First-principles data

[HSE06] Ge2Si2C [Cm], (010) surface, 7.2 Å film: ionization potential (IP) = 5.22 eV
[r2SCAN] Ti2SiGe3 [C2]: mass per unit volume = 6.151 g cm⁻³, average nearest-neighbor distance = 2.598 Å, cell length a = 4.975 Å, lattice parameter b = 8.535 Å, unit cell dimension c = 5.004 Å, conventional unit cell angle β = 119.7 °
[r2SCAN+D3(BJ)] HHgOF [P212121], N substituting for O, 1 in 8: cell length a = 4.975 Å, lattice parameter b = 5.778 Å, unit cell dimension c = 6.922 Å, average distance from the dopant site to its nearest neighbor = 1.040 Å, volumetric strain based on volume per atom = -1.056 %
[HSE06] (100)-oriented RhIrBaB2 surface [I-4m2], thickness t = 5.8 Å: computed energy gap = 0.00 eV
[PBEsol] Ga2AuAg3Ti2 [P4mm]: computed energy gap = 0.00 eV
[HSE06] GaIn4BAs6 [P1], Si_{B}, on 1 of 4 sublattice sites: computed energy gap between occupied and unoccupied states = 0.000 eV
[HSE06] half-Heusler TiIrAs [F-43m]: Hill-averaged shear modulus GH = 75.71 GPa, VRH Young's modulus = 201.2 GPa, stiffness matrix element C11 = 271.3 GPa, stiffness matrix element C12 = 157.8 GPa, stiffness matrix element C44 = 91.84 GPa, Voigt-Reuss-Hill Poisson ratio ν_VRH = 0.329
[r2SCAN] (010)-oriented Zn3AgRh2 surface [Cmmm], thickness t = 12.7 Å: average nearest-neighbor distance = 2.576 Å, slab thickness d between the centres of the outermost atoms = 11.05 Å, shortest interatomic contact = 2.520 Å